Calculated properties

GW (G₀W₀@r2SCAN) gives the (100) surface of RbSrCl2Br [P4/mbm] (11.4 Å film) a calculated smallest direct gap of 7.631 eV.

hybrid DFT (HSE06) predicts that the (100) surface of Li2BaSiTe4 [I-42m] (11.2 Å film) has a calculated smallest direct gap of 1.992 eV.

HISS gives a (010) slab of K2AgVS4 [Fddd, no. 70] (9.6 Å thin film) a calculated smallest direct gap of 2.021 eV.

hybrid DFT (HSE06) predicts that a (110) slab of ordered HgS0.5Se0.5 [I-42d, no. 122] (6.4 Å thin film) has a calculated smallest direct gap of 1.532 eV.